First-principles data

OsTlCl₆ (R3̄m) by HSE12 → calculated band gap 2.46 eV
MgHgZnCdTe₄ (Cm), -1% equibiaxial strain in (010) by DD-PBE0 → calculated band gap 1.29 eV
Ti₂Fe₃S₄ (Cm) by DFT-r2SCAN (remark: doubtful) → calculated band gap 0.00 eV
ScTiZn (P4/nmm) by HISS → calculated band gap 0.00 eV
CrB-type YSi (Cmcm) by PBEsol+SOC → calculated band gap 0.00 eV [measured: band gap 0 eV (metallic, no gap)]
AgCuSb (F4̄3m), -3% equibiaxial strain in (001) by DFT-HSE06 → calculated band gap 0.00 eV
Hf₂Zr₂Se₇Te (Pm) by DFT (LDA) → calculated band gap 0.00 eV
Y₂GaAl (Fm3̄m) by DFT-r2SCAN → calculated band gap 0.00 eV